Computed values

With PBEsol, we obtain for the (110) surface of L10 FePt in P4/mmm (9.5 Å film) an avg. NN distance rNN of 2.615 angstrom, a height difference between the highest and lowest nuclei in the film of 7.537 angstrom and a minimum nearest-neighbour distance of 2.602 angstrom.

With PBE, we obtain for the (001) surface plane of FeSi-type RuSi (t_film = 4.7 Å) an avg. NN distance rNN of 2.395 angstrom, a height difference between the highest and lowest nuclei in the film of 3.026 angstrom and a minimum nearest-neighbour distance of 2.392 angstrom.

Calculations on the (101̄0) surface plane of Bi₂NiPd in No. 164 (t_film = 14.7 Å) with PBE yield an avg. NN distance rNN of 2.719 angstrom, a height difference between the highest and lowest nuclei in the film of 13.14 angstrom and a minimum nearest-neighbour distance of 2.680 angstrom.

Calculations on the (010) surface of TaMo5 in Cmmm (20.2 Å film) with PBE yield an avg. NN distance rNN of 2.717 angstrom, a height difference between the highest and lowest nuclei in the film of 18.00 angstrom and a minimum nearest-neighbour distance of 2.651 angstrom.

Calculations on the (112̄0) surface plane of Au₂InSb₂Sn in No. 160 (t_film = 4.8 Å) with PBE yield an avg. NN distance rNN of 2.788 angstrom, a height difference between the highest and lowest nuclei in the film of 3.209 angstrom and a minimum nearest-neighbour distance of 2.760 angstrom.

Calculations on a 2D sheet of MoNbS₆W in No. 8 (1-layer) with PBE+D3(BJ) yield an avg. NN distance rNN of 2.415 angstrom, a distance between the outermost atomic planes of 3.149 angstrom, a cell length a of 3.221 angstrom and a unit-cell edge length b of 16.74 angstrom.

With PBE, we obtain for the (010) surface of SiO2 in Cc (13.2 Å film) an avg. NN distance rNN of 1.593 angstrom, a height difference between the highest and lowest nuclei in the film of 12.10 angstrom and a minimum nearest-neighbour distance of 1.535 angstrom.

Calculations on the (112̄0) surface plane of HgSSeZn in No. 156 (t_film = 6.1 Å) with r2SCAN yield an avg. NN distance rNN of 2.362 angstrom, a height difference between the highest and lowest nuclei in the film of 4.422 angstrom and a minimum nearest-neighbour distance of 2.248 angstrom.

With PBEsol, we obtain for the (112̄0) surface plane of GePbSn₂ in No. 156 (t_film = 6.7 Å) an avg. NN distance rNN of 2.752 angstrom, a height difference between the highest and lowest nuclei in the film of 5.440 angstrom and a minimum nearest-neighbour distance of 2.682 angstrom.

Calculations on the (110) surface plane of Al₂CoNi in No. 25 (t_film = 6.5 Å) with PBE yield an avg. NN distance rNN of 2.428 angstrom, a height difference between the highest and lowest nuclei in the film of 4.666 angstrom and a minimum nearest-neighbour distance of 2.366 angstrom.

With PBEsol, we obtain for the (100) surface plane of Al₃As₃Ga₂P₂ in No. 44 (t_film = 7.9 Å) an avg. NN distance rNN of 2.388 angstrom, a height difference between the highest and lowest nuclei in the film of 6.557 angstrom and a minimum nearest-neighbour distance of 2.325 angstrom.

With PBE, we obtain for the (001) surface plane of karrooite (MgO₅Ti₂) (t_film = 10.1 Å) an avg. NN distance rNN of 1.852 angstrom, a height difference between the highest and lowest nuclei in the film of 9.075 angstrom and a minimum nearest-neighbour distance of 1.685 angstrom.